Calculated properties

Within PET-MAD-S 1.6 (machine-learned potential), Sr2NiPt5Ga8 (space group I4/mmm) (pair in the close arrangement) is found to have a pair binding energy (negative = bound) of 0.208 eV.

Within PET-MAD-S 1.6 (machine-learned potential), NbMoGe4 (space group C2/m) is found to have a polycrystalline shear modulus in the Voigt-Reuss-Hill approximation of 134.4 GPa, an E_VRH of 307.2 GPa, a Poisson's ratio (Voigt–Reuss–Hill average) of 0.143, a speed of sound (longitudinal, polycrystalline) of 6.160 km s⁻¹, a speed of sound (shear waves, polycrystal) of 3.977 km s⁻¹ and an elastic-constant Debye temperature TD of 520.0 K.

P_{Al}[0] in Ga3AlPAs3 (space group Pmm2) (supercell of 32 atoms) was studied in BLYP, where its calculated max. energy gap near EF equals 0.213 eV and its calculated energy gap between occupied and unoccupied states equals 0.213 eV.

CsLiCdSe2 (space group I-4m2) was studied in N12, where its direction-averaged hole mass mh (harmonic mean) equals 0.638 m_e, its polycrystalline shear modulus in the Voigt-Reuss-Hill approximation equals 13.46 GPa, its E_VRH equals 33.52 GPa, its Poisson's ratio (Voigt–Reuss–Hill average) equals 0.245, its speed of sound (longitudinal, polycrystalline) equals 2.881 km s⁻¹ and its speed of sound (shear waves, polycrystal) equals 1.675 km s⁻¹.

Within hybrid DFT (HSE06), the (100) In2Al3P2As3 surface (space group C2) (4.5 Å thick film) is found to have a surface energy σ of 1.2 J/m^2.

the (100) GdPd2Si surface (space group Pnma) (7.3 Å thick film) was studied in DFT (PBEsol), where its total magnetic moment per atom equals 1.8 μ_B/atom.

Within DFT (LDA), P_{Se} in YTlSSe (space group P6_3mc) (substituted fraction x = 1/8) (remark: doubtful: it includes the strain energy of another functional's geometry) is found to have a substitution energy of 2.3 eV.

Within DFT (r2SCAN), Mg_{i}[0] in Mg2Pb5Se7 (space group P-1) (supercell of 28 atoms) is found to have a maximum host-atom displacement of 1.170 Å.